DFT results

Calculations on MoCs2OBr5 (I4mm) (+3% biaxial strain in (001), no Poisson relaxation) with r2SCAN yield a largest spin moment on one atom of 0.477 μB, an energy relative to the unstrained cell of 3.960 meV/atom and a mean in-plane stress, positive in tension of 0.554 GPa.
Calculations on Ag2CaSiSTe3 (Cm) with PBEsol yield a lowest optical phonon at the zone centre (negative if imaginary) of 16.68 cm⁻¹.
With HSE06, we obtain for MoW2VSi8 (P4/mmm) a density of states within about 0.4 eV of the Fermi level of 0.180 states/eV per atom.
Calculations on MgZn2Be3As3H3 (R3) with PET-OMat-S (machine-learned potential) yield a volume of 13 Å³ per atom.